Computed values

1. ZrGe2O6, (10-11) thin film, slab thickness of about 12 Å, surface indexed in the ordered cell: HSEsol+SOC computed VBM–CBM gap 4.89 eV